Simulation summary

formula	space group	system	method	remark	result
clean (100) surface of MgO	-	one impact of a neutral 15 eV Ar atom, incident along the normal, on a line that passes 1.09 Å from O at the top and 1.11 Å from Mg at the top, slab at 0 K, depths below the host's highest atom, negative above it	r2SCAN molecular dynamics	the total energy wasn't well conserved; one trajectory, not a mean	ΔE_pot(t = 207.8 fs) 5.52 eV
InAlP2 (space group P-4m2) with 12.5% of the In atoms replaced by Cd (1.4×10²¹ cm⁻³)	-	ordered alloy, periodic array of neutral dopants, at the undoped r2SCAN lattice, no spin-orbit coupling	HSE06 on r2SCAN geometries	not checked against measurements	Fermi level position below the valence band maximum 0.287 eV; EC − EF 2.478 eV
LaF3(0001)	-	reaction La* + PEt3(g) → La(PEt3)* at a top La atom (originally bonded to 9 F), 1.33 nm² cell	HSE06-D3(BJ)//r2SCAN+rVV10	not checked against measurements	ΔE of ligand uptake -1.27 eV
nickel monosilicide	Pnma	added Ti atom, having taken the site of one Ni, which it pushed off	DFT (r2SCAN)	-	q_Bader(Ti) 1.30 e; μ(Ti) 0 Bohr magnetons; defect relaxation volume 20.9 Å^3; d_min(Ti-Si) 2.46 Å; d_min(Ti-Ni) 2.46 Å
HfAl2O5 (amorphous)	-	reaction Hf-O + NH3 → Hf-NH2 + H-O of one molecule with one Hf-O bond, lowest found in a search over such bonds	r2SCAN on r2SCAN+rVV10 geometries	barely checked against measurements; a learned potential made the glass; probably about 0.2 eV too low, to judge by coupled cluster on molecules; the search is unsure in glasses with a metal; the molecule may have easier ways to react; the attacked bond doesn't fully break; a higher saddle may lie on the way	reaction barrier measured from the free molecule and the empty glass 0.24 eV
iridium dioxide	P42/mnm	substitutional gallium on the oxygen site (Ga(O))	optB86b-vdW on r2SCAN geometries	not checked against measurements	Ga impurity formation energy, referenced to bulk Ga and O2 4.41 eV
SiCl2N(CH3)2* → SiClN(CH3)2* + Cl* on Si-terminated HfSi(210) (b < c < a)	-	-	harmonic transition-state theory on r2SCAN+rVV10//rev-vdW-DF2	the same calculation in rev-vdW-DF2 missed its lab check on barriers	decadic logarithm of the forward rate coefficient in s⁻¹ at 200 °C 12.3; decadic logarithm of the forward rate coefficient in s⁻¹ at 300 °C 12.4; decadic logarithm of the forward rate coefficient in s⁻¹ at 400 °C 12.4; log10(k_rev/s⁻¹) at 300 °C, per site at unit coverages 8.2
rutile germanium oxide	-	substitutional fluorine on the oxygen site (F(O)), charge +1	HSE06 (partly with r2SCAN force constants) + T-matrix	not checked against measurements; the defect's scattering is probably a little low; a charged defect's resonance can depend on the cell's size	lowest phonon scattering resonance frequency (sharp or broad) from phase-shift analysis 8.7 THz
BH2Br + SiH4 → BH3 + SiH3Br (gas-phase ligand exchange)	-	-	transition-state theory with Eckart tunneling on ωB97M-V//ωB97X-D3(BJ)	not checked against measurements	log₁₀[k∞(100 °C)/(cm³ molec⁻¹ s⁻¹)] -20.1; log₁₀[k∞(200 °C)/(cm³ molec⁻¹ s⁻¹)] -18.6; log₁₀[k∞(300 °C)/(cm³ molec⁻¹ s⁻¹)] -17.5; log₁₀[k∞(400 °C)/(cm³ molec⁻¹ s⁻¹)] -16.7
gas-phase reaction Rh(iPr-amd)(chd) + H2 → RhH(chd) + HiPr-amd	-	chd: 1,3-cyclohexadiene, iPr-amd: N,N'-diisopropylacetamidinato	transition-state theory on PBE0-D3(BJ)	not checked against measurements; the saddle lies below the separated products; oxidative addition wasn't searched	base-10 logarithm of the per-molecule reaction rate in s⁻¹ at 300 °C and p(co-reactant) = 100 Pa -1.5; base-10 logarithm of the per-molecule reaction rate in s⁻¹ at 400 °C and p(co-reactant) = 100 Pa 0.0
platinum dialuminide	Fm-3m	vacancy-assisted sodium migration, on Al's site, paired with a vacancy of Al, rich limits set by the pure elements or spontaneous vacancies, ignoring other compounds	PBEsol on r2SCAN geometries	the same calculation in r2SCAN missed its lab check; diffusion in real samples may be far faster	Q with thermal equilibrium vacancies (Pt-rich limit) 1.80 eV; Q with thermal equilibrium vacancies (Al-rich limit) 3.10 eV
GaAlAs2 (P-4m2) with Cd on 12.5% of the Al sites (1.4×10²¹ cm⁻³)	-	ordered alloy, periodic array of neutral dopants, at the undoped r2SCAN lattice, no spin-orbit coupling	LAK on r2SCAN geometries	not checked against measurements	distance of EF below the VB edge (undoped host, equal number of holes, jellium countercharge) 0.284 eV